PBEsol on HSE06 geometries predicts that a complex of Hf-site Sc and Hf-site Zr (Sc_Hf–Zr_Hf) in monoclinic HfO2 (space group P21/c, monoclinic) (charge +1, spin 1, about C1 symmetry, nucleus: Sc with 7 O at 2.11 to 2.21 Å, part of the defect, 2.16 Å from the atom with the most spin) (remark: transition-metal guests' couplings missed their lab check) has an isotropic ⁴⁵Sc hyperfine coupling a of -9.25 MHz and an axial ⁴⁵Sc hyperfine coupling b (A∥ = a + 2b) of 0.45 MHz.

PBEsol on HSE06 geometries gives Be on Al's site next to Sc on Al's site in wurtzite AlN (space group P63mc) (charge +1, spin 1, about C1 symmetry, nucleus: Sc with 4 N at 2.02 to 2.14 Å, part of the defect, 3.77 Å from the atom with the most spin) (remark: transition-metal guests' couplings missed their lab check; not a gapped ground state in this method) an isotropic ⁴⁵Sc hyperfine coupling a of 8.55 MHz and an axial ⁴⁵Sc hyperfine coupling b (A∥ = a + 2b) of 10.1 MHz.